First-principles data

GGA-PBEsol run on Be3SO2 [#36] finished: speed of sound (shear waves, polycrystal) = 6.002 km s⁻¹, θD from the mean sound velocity = 954.6 K